Simulation summary

| formula | space group | theory | DOS at the Fermi level [per eV per atom] |
|---|---|---|---|
| barium monofluoride (BaF) | #166 | r2SCAN | 0.57 |
| Mg4Pd3Zn | #123 | r2SCAN | 0.31 |
| Sc2Sb | P4/nmm | r2SCAN | 0.62 |
| La4SnAsTe2 | #10 | r2SCAN+rVV10 | 0.31 |
| La2CuGa | #123 | r2SCAN | 0.79 |
| Sr5Ge2P6 | #55 | r2SCAN+rVV10 | 0.022 |
| LaPtGe | #44 | r2SCAN | 0.37 |
| Ca4Ag5Zn2 | #10 | r2SCAN | 0.46 |
| CsPdPaSe3 | #11 | r2SCAN+rVV10 | 0.40 |
| Ba3Ag2Ge2 | #12 | r2SCAN | 0.66 |
| Zr3Si2 | #127 | r2SCAN | 0.76 |
| CrFeB3 | #63 | r2SCAN | 0.30 |
| Sc6CoSb2 | #189 | r2SCAN | 0.60 |
| K3Cd16 | #126 | r2SCAN | 0.36 |
| IST (In3SbTe2) | #164 | r2SCAN+rVV10 | 0.25 |
| Sc4HfPt5 | P4/mmm | r2SCAN | 0.65 |
| SrMgPdSn2 | #119 | r2SCAN | 0.39 |
| VNi7Sb2As2 | #139 | r2SCAN | 0.58 |
| ScHf2P | #63 | r2SCAN | 0.50 |
| Mg3Ir | #194 | r2SCAN | 0.35 |
| V4Cr5Al | #123 | r2SCAN | 0.82 |
| Sr3Cu2Al7 | #166 | r2SCAN | 0.39 |
| FeRuS2 | P-4m2 | r2SCAN+rVV10 | 0.080 |
| Hf4GaSiC2 | P-6m2 | r2SCAN | 0.32 |
| Sc6Zn23Ge | #225 | r2SCAN | 0.34 |
| CdI2-type titanium ditelluride | - | r2SCAN+rVV10 | 0.42 |
| LuNiGe | #62 | r2SCAN | 0.45 |
| Y2Ru3Ga4 | Fmmm | r2SCAN | 0.56 |
| Lu2Pd2Pb | #127 | r2SCAN | 0.52 |
| In2CrTe4 | P-3m1 | r2SCAN+rVV10 | 0.30 |
| Sc2Ti4Ga3N3 | #15 | r2SCAN | 0.37 |
| La5YTe6 | #12 | r2SCAN+rVV10 | 0.66 |